DFT results

α-cristobalite SiO2(101) with 4.9 single silanols per nm², C atom (in a molecule with no bond to the surface; bonded to H and 2 N) of intact adsorbed imidazole, coverage 0.61 per nm²; r2SCAN on r2SCAN+rVV10 geometries; Bader charge of C (ground state) 1.08 e; Bader charge of C (with the core hole, counting its charge) -0.20 e; adsorbate's gain of Bader electrons with the core hole (which overstates the charge transfer) 0.09